AM05 run on Au₂Te₂Se (C2/m, No. 12) (remark: doubtful: the cells may differ in a second way, such as a distortion that only some of them made, so their differences needn't come from the stated change) finished: density of states within about 0.2 eV of the Fermi level = 0.498 states/eV per atom
r²SCAN-L run on NbAu₆Ag (C2/m, No. 12), uniaxially strained by -1.2% along [001] finished: density of states within about 0.2 eV of the Fermi level = 0.466 states/eV per atom